DFT results

With r²SCAN on HSE06 geometries, we obtain for the N-P pair (N(P)–P(In)) in ZB InP (charge +1, spin 1/2, about C3v symmetry, nucleus: N with 3 In at 2.21 Å, part of the defect and with the most spin) (remark: this charge is never the stable one) a ¹⁴N quadrupole coupling constant e²qQ/h of 2.56 MHz and a net unpaired spin inside the atomic Voronoi polyhedron of 0.832 electrons.
Calculations on the Al-H pair (Al(Ti)–Hᵢ) in rutile TiO₂ [P4₂/mnm] (charge -1, spin 1/2, about C1 symmetry, nucleus: Al with 6 O at 1.87 to 1.97 Å, part of the defect, 3.49 Å from the atom with the most spin) with r²SCAN on HSE06 geometries yield a net unpaired spin inside the atomic Voronoi polyhedron of 0.000 electrons.
Calculations on a Ga atom (bonded to 4 O; 3.85 Å from the defect) at an O vacancy (charge +2; the missing O was bonded to 2 Ga and 1 Zn; nearest metals Ga at 2.1 Å, Ga at 2.5 Å, Zn at 2.6 Å, Ga at 2.9 Å and Ga at 3.3 Å) in non-crystalline Ga-Zn oxide of metal composition Ga:Zn = 5:1 with LAK on r²SCAN geometries (remark: such values missed their lab check; a learned potential made the glass; includes a lasting rearrangement of the glass) yield a C_Q(⁷¹Ga) of 26.9 MHz.
With RPBE, we obtain for Si migration along the fcc Al Σ11 (113)[1-10] symmetric tilt GB (remark: the same calculation in r2SCAN missed its lab check) a diffusion activation energy along [1-10], including any defect formation of 0.84 eV, a diffusion activation energy along [33-2], including any defect formation of 1.12 eV, an activation energy difference relative to bulk diffusion, along the easiest direction of -0.27 eV and a Qgb,min − Q_bulk + E_seg of -0.38 eV.
With PBEsol on r²SCAN+rVV10 geometries, we obtain for Ruddlesden-Popper Sr5Ti4O13 with 2 Zr for Ti in 2 formula units (lowest arrangement found, stress-free, space group Cc, the ideal Ruddlesden-Popper cell's axes a ≤ b) (remark: this method missed its lab check) an electronic dielectric constant along a of 5.42, a relative permittivity at optical frequencies for E ∥ b of 5.42 and a clamped-ion dielectric constant in the c direction of 5.31.
With r2SCAN, we obtain for the Si-vacancy pair (Si(La)–v(O)) in hexagonal La₂O₃ (charge +2, at a 6-fold site of O, C1 but nearly Cs symmetry, local vibrational mode: the 3rd highest of 4, mostly of atoms other than the defect's Si) (remark: its lab check passed, but had no case like this) a ²⁸Si→³⁰Si isotope shift of the harmonic frequency for the defect's Si atom of -1.5 cm⁻¹ and a harmonic wavenumber shift Δν for ¹⁸O-for-¹⁶O substitution at one oxygen atom 1.68 Å from the defect's silicon of -14.3 cm⁻¹.
With DD-PBE0 on HSE06 geometries, we obtain for B on Mg's site next to Ti on Mg's site in MgO [Fm-3m] (charge +1, spin 1, about C1 symmetry, nucleus: O with 5 Mg at 2.08 to 2.12 Å and 1 Ti at 2.18 Å, 2.18 Å from the atom with the most spin) an isotropic hyperfine parameter a for ¹⁷O of 0.18 MHz, an A_dip(¹⁷O) (A∥ = A_iso + 2A_dip) of -2.35 MHz, a ¹⁷O nuclear quadrupole coupling e²Qq/h of 0.53 MHz and a net unpaired spin inside the atomic Voronoi polyhedron of 0.039 electrons.
Calculations on the aqueous oxidation of the Ge-Si bond of GeH2(SiH3)-SiH3 (a cluster model of SiGe) by H2O2 with H3O⁺ (3 further explicit waters, etchant at 1 mol/L, its parts already together, one-step oxidation) with ωB97M-V/SMD//B3LYP-D4 (remark: this method missed its lab check; ωB97M-V's barriers for Ge and SiGe are far above those from measured etch rates) yield a Gibbs energy of activation at 25 °C taken as the largest increase from the reactants or any preceding minimum of 130.5 kJ/mol and a log10 of the per-bond transition state theory rate in s⁻¹ at 25 °C with 1 M preformed etchant complex of -10.1.
With HSE06, we obtain for a Co substitutional (Co(C)) in diamond (C) (charge 0, spin 1/2, about C2v symmetry) a N↑ − N↓ summed over all C atoms of 0.43 electrons and a N↑ − N↓ summed over all Co atoms of 0.57 electrons.
Calculations on an adlayer of NH3 on Rh(100) (1.16 nm² cell) with rev-vdW-DF2 (remark: at best metastable in rev-vdW-DF2; a forced packing, past saturation) yield an integral adsorption energy per adsorbate at 8.6 nm⁻² (negative if bound) of -0.46 eV.
Calculations on a near-interface Ge dangling bond with three Ge back-bonds at Al₂O₃/Ge(001) (0.6 Å into the Ge from interface 2, the lower (001) face of Ge against Al2O3, total charge 0, reaction: among the atoms of Ge• + HCl, a step that breaks O-Al, Al-Cl, O-H and Al-Cl and forms Ge-Cl, Ge-H and Al-O) with HSE06 (remark: one path at one site in one model; not checked against measurements) yield a ΔE_rxn of 2.10 eV.
Calculations on a C atom (in C4H12NSi; bonded to 3 H and Si, and to Ta of the surface) of reacted SiMe3(NMe2) (split into C4H12NSi (on Ta), CH2 (on Ta) and H (on Ta)) on bare θ-TaN(0001), ending in Ta (coverage 1.12 per nm²) with r²SCAN ΔSCF on r²SCAN+rVV10 geometries (remark: not checked against measurements; the surface is metastable, as it has a lower form; other products may be lower) yield a core-level C 1s binding-energy shift (relative to C bonded to 3 H and Si in gaseous SiMe3(NMe2), after adding the adsorbate-free surface's work function) of -0.66 eV, an initial-state C 1s CLS (ref.: C bonded to 3 H and Si in gas-phase DMATMS, work function Φ of the adsorbate-free surface added) of 2.23 eV and a C 1s XPS shift, final-state part (ref. C bonded to 3 H and 1 Si in SiMe3(NMe2) gas, Φ of adsorbate-free surface added) of -2.89 eV.